## Fe2Co3Ni3 [Pmmm]
WC results
density of states within about 0.4 eV of the Fermi level: 0.906 states/eV per atom
spin polarisation near the Fermi level: -48.74 %
largest spin moment on one atom: 2.727 μB

## Ta3Nb3C4N2 [Pm]
PBE results
remark: doubtful: the cell and its end members may not have kept one structure
energy of mixing from TaNbN2 and TaNbC2 in the Pm structure: -18.14 meV/atom